Al₃P₂As [P3m1] (+1.5% axial strain in the [11̄00] direction) was studied in PBEsol+D3, where its theoretical energy gap equals 1.17 eV.
MgHg2TeSSe [P21] was studied in HSE06, where its theoretical energy gap equals 1.28 eV.